r²SCAN gives MgPd₄Sn₂Y (101̄0) in R3̄m (4.0 Å thin film) a ⟨d_NN⟩ of 2.653 angstrom, a vertical distance between the film's topmost and bottommost nuclei of 3.084 angstrom and a minimum nearest-neighbour distance of 2.499 angstrom.
PBEsol predicts that Nb₂Sn (0 0 1) in I4/mmm (4.5 Å thin film) has an electron work function of 3.57 eV.
vdW-DF-cx gives the (110) surface of YScCu2 in P4/mmm (9.4 Å film) (remark: doubtful: it includes the strain energy of another functional's geometry) a surface energy per unit area of 1.39 J/m^2.
r2SCAN+rVV10 predicts that a neutral interstitial O atom (Oᵢ) in CrKS₂ in R3m (28-site supercell) has a calculated max. energy gap near E_F of 1.849 eV and a calculated ε(lowest unoccupied) − ε(highest occupied) of 1.849 eV.
r²SCAN predicts that a neutral P-site vacancy (VP) (site 3 of 4) in As₃Ga₅In₂P₄ in Cm (28-site supercell) has an average outward displacement of the defect's nearest neighbors of -0.124 angstrom and a maximum atomic displacement in the host lattice of 0.522 angstrom.
HISS predicts that the (010) surface of Cs2AgVS4 in Fddd (17.4 Å film) has a calculated band gap E_g of 2.24 eV.
PBEsol gives Al₂As₄Ga₃P (0 1 0) in Cm (4.0 Å thin film) an EA of 3.76 eV.
r²SCAN predicts that AgRh₂Sr₆ in P3̄1m has a lattice constant a of 7.471 angstrom, a c-axis length of 7.245 angstrom, a density of 3.981 g/cm^3, a ⟨d_NN⟩ of 2.978 angstrom and a minimum nearest-neighbour distance of 2.941 angstrom.
r²SCAN predicts that Sn substituting for Nb in WC-type NbN in P-6m2 (1 in 18) has a density of electronic states g(E) within roughly 0.4 eV on either side of the Fermi level of 0.238 states/eV per atom.
r²SCAN predicts that CuGaLa in P31m has a lattice constant a of 7.186 angstrom and a c-axis length of 4.188 angstrom.
HSE06 gives Cu₂In₅Sr (0 0 1) in C2/m (8.1 Å thin film) an electron work function of 4.11 eV.
LDA predicts that GeLa₃S₂ (0 0 1) in Immm (12.5 Å thin film) has an electron work function of 2.61 eV.